Computed values

α-quartz SiO2(10-10) with 7.6 vicinal silanols per nm², etch step (*O)3Si(OH) + HF(g) → (*O)3SiF + H2O(g) (HF replacing OH), A_cell = 1.31 nm² by r2SCAN+rVV10 → vacuum-aligned HOMO level of the starting slab -8.50 eV, slab LUMO energy vs. vacuum before the reaction step -2.06 eV, slab HOMO energy vs. vacuum after reaction, with any gas-phase product removed -8.35 eV, E_LUMO − E_vac of the slab (after the step, any gaseous product desorbed) -2.05 eV
Si(111), with one H on each top Si atom, etch step (*Si)3Si(NH2) + HF(g) → (*Si)2SiF(NH2) + *SiH (HF breaking the Si-Si back bond), 1.15 nm² cell by r2SCAN+rVV10 (remark: its k-points omit Γ, so the gap may be too wide) → vacuum-aligned HOMO level of the starting slab -4.80 eV, slab LUMO energy vs. vacuum before the reaction step -3.37 eV